Fe2P-type Pt2Ge(10-10) surface, film thickness 17.6 Å | DFT-PBEsol | average DOS within approximately ±0.2 eV of the Fermi level 0.272 states/eV per atom